Ru(0001) (clean surface), reaction RuCp2 → C10H9Ru* + H* (by C-H scission; RuCp2 = bis(cyclopentadienyl)ruthenium) at a full inhibitor layer of ethanol (bound by EtOH → C2H5O* + ½ H2; 5.7 per nm²), 1.57 nm² cell by r²SCAN+rVV10 (remark: an unconfirmed saddle; the inhibitors move aside, over an unknown barrier) → reacting C-H distance at the transition state 1.53 Å, reacting H-Ru distance at the transition state 1.66 Å, reacting C-Ru distance at the transition state 2.06 Å